First-principles data

Calculations on the elementary step RhCl(PF3)2* → Rh(PF3)2* + Cl* on CH3-covered Rh(211) with 7.9 preadsorbed CH3 per nm² (supercell area of 1.78 nm²) with rev-vdW-DF2 (remark: this method missed its lab check on clean surfaces' barriers; the barrier may be too high, as the path starts above the reactants' lowest state; the saddle has no imaginary mode on a rigid slab; the layer rearranges into a higher form than its reference, and a lower one may exist; the search may have missed a lower arrangement of the layer) yield an energy of the transition state relative to the gas-phase reactant of -0.34 eV. With optB88-vdW//rev-vdW-DF2, we obtain for the reaction CH3CH2OH* → CH3CHOH* + H* on Mo(110) precovered with 5.3 I per nm² (1.12 nm² cell) (remark: the same calculation in rev-vdW-DF2 missed its lab check on clean surfaces' barriers; the barrier may be too high, as the path starts above the reactants' lowest state) an energy of the transition state relative to the gas-phase reactant of 0.43 eV and an energy of the transition state less that on the clean surface, both relative to the gas of 0.66 eV. With optB88-vdW//rev-vdW-DF2, we obtain for HCOOH* → CHOH* + O* on Ir(211) precovered with 1.6 hfac nm⁻² (1.82 nm² cell, hfac: hexafluoroacetylacetonate) (remark: the same calculation in rev-vdW-DF2 missed its lab check on clean surfaces' barriers; any barrier to entering the layer is left out) an energy of the transition state relative to the gas-phase reactant of -0.50 eV. Calculations on the elementary step RuCl2(CO)3* → RuCl(CO)3* + Cl* on CH3-covered Ru(0001) with 3.9 preadsorbed CH3 per nm² (supercell area of 1.02 nm²) with r2SCAN+rVV10//rev-vdW-DF2 (remark: the same calculation in rev-vdW-DF2 missed its lab check on clean surfaces' barriers) yield an energy of the transition state relative to the gas-phase reactant of -4.74 eV and an energy of the transition state less that on the clean surface, both relative to the gas of 0.61 eV.